Simulation summary

r2SCAN predicts that the (211) surface of Ta3B2 [P4/mbm] has an E_vac − EF of 4.06 eV.